DFT results

DFT-PBEsol run on KCuSiC [P4mm] finished: energy relative to the composition-weighted average of KCuC₂ and KCuSi₂ in their P4/mmm forms = 223.8 meV/atom